Computed values

[HSE06] CuHg₂GaS₄ in I-4: theoretical smallest direct gap = 1.045 eV, hole mass (harmonic mean over directions) = 0.304 m_e
[HSE06@PBE] MgCdSSe in P3m1, at 3 GPa: theoretical smallest direct gap = 2.838 eV
[GW (G0W0@r2SCAN)] ZrSiC₂ in P3m1, -2.4% biaxial strain parallel to (0001): theoretical smallest direct gap = 0.722 eV
[PBEsol] LiAgSe in Cmme, using the LiAgS cell parameters: theoretical smallest direct gap = 1.980 eV
[HSE06] Ba4RhAsBrCl in P2/m, +2% uniaxial strain along [010]: theoretical smallest direct gap = 1.481 eV
[RS-DDH+SOC] ordered Mo₀.₇₅W₀.₂₅S₃ in P1: theoretical smallest direct gap = 1.556 eV
[HSE06] ZnIn₃PTe₄ in P1: theoretical smallest direct gap = 1.585 eV
[HSE06] wurtzite AlSb in P6₃mc, -1.5% biaxial strain parallel to (0001): theoretical smallest direct gap = 1.828 eV; vs experimental value: unstrained AlSb (zincblende, F-43m): smallest direct gap 2.39 eV (0 K)
[LDA] InAl₂PAs₂ in P3m1: theoretical smallest direct gap = 0.783 eV
[LDA (VWN)] ThOHI in R-3m: theoretical smallest direct gap = 2.935 eV
[HSE06+D3(BJ)] AsFCl2 in Cm, at 1.5 GPa: theoretical smallest direct gap = 4.951 eV
[HSE06] Al₃As₂Sb in P3m1: theoretical smallest direct gap = 1.433 eV, hole mass (harmonic mean over directions) = 0.250 m_e